PBEsol run on PbGe₄SeSTe₃ [Cm, monoclinic] (remark: doubtful) finished: me* = 0.21 m_0
SOGGA11 run on Zr₇TaCo₂Ni₂ [Cmm2, orthorhombic] (remark: doubtful: it includes the strain energy of another functional's geometry) finished: ΔHf = -0.28 eV/atom
HSE06+D3 run on ordered SnS₀.₅Se₁.₅ [R-3m, rhombohedral], nanosheet, 1-layer slab finished: average nearest-neighbour interatomic distance = 2.645 Å, geometric thickness (center to center of the outermost atoms) = 3.163 Å, length of lattice vector a = 7.538 Å
HLE17 run on BaAl₄S₇ [Pmn2₁, orthorhombic], point defect As_S (site 3 of 4), site fraction 1/14 finished: total spin moment per cell = 1 μ_B, highest spin moment of any atom = 0.418 μ_B
r²SCAN+D3(BJ) run on ordered Mg₀.₅Cd₀.₂₅Zn₀.₂₅Se [P3m1, trigonal], point defect Al_Cd, site fraction 1/4 finished: calculated largest Eg near the Fermi energy = 2.081 eV, calculated energy gap between occupied and unoccupied states = 0.000 eV
PBEsol run on GeSnSeTe [Cm] (remark: doubtful: the gap is so narrow that the bands may be inverted) finished: me* = 0.11 m_0
r²SCAN run on Au₂Sb(11-20) [P6₃/mmc, hexagonal], 8.3 Å slab finished: electron work function = 4.74 eV
HSE06 run on InAuCuBi [P3m1, trigonal], point defect V_Au⁰, 36-atom host supercell finished: D(E) averaged from about 0.4 eV below to about 0.4 eV above EF = 0.326 states/eV per atom
PET-OMat-S (machine-learned potential) run on NbReS₂Te₂ [Imm2, orthorhombic], point defect Te_S⁰ (next to 1 Nb and 2 Re), 36-atom supercell, referenced to the pure elements finished: E_f = 1.03 eV
r²SCAN+D3(BJ) run on ZrSnS₃Se [Cm, monoclinic] finished: calculated band gap = 0.27 eV
r²SCAN run on BaAu₃Si [C2/m, monoclinic], point defect Si_Au⁰ (8-fold site), 30-atom host supercell finished: D(E) averaged from about 0.4 eV below to about 0.4 eV above EF = 0.360 states/eV per atom
PET-OMat-S (machine-learned potential) run on Pd₂In₃ [P-3m1, trigonal], point defect Ta_Pd, site fraction 1/12 finished: ΔE_sub = 2.68 eV
rVV10 run on Pd2GeO6 [C2/m] finished: ΔHf = -0.86 eV/atom
r²SCAN+SOC run on HfPdCu(110) [P4/mmm, tetragonal], 4.7 Å slab (remark: doubtful: it includes the strain energy of another functional's geometry) finished: specific surface energy = 1.67 J/m2
r²SCAN run on Mg₃Rh₂NiIn₃(10-10) [P-62m, hexagonal], 13.1 Å slab finished: electron work function = 4.12 eV
HSE06 run on cubic antiperovskite Ca3GeO [Pm-3m], C substituting for O, 25% C (remark: doubtful: the moment doesn't fit the electron count, so bands are partly filled on this k-mesh) finished: calculated energy gap between occupied and unoccupied states = 0.000 eV, total spin moment per cell = 1.25 μ_B, highest spin moment of any atom = 0.364 μ_B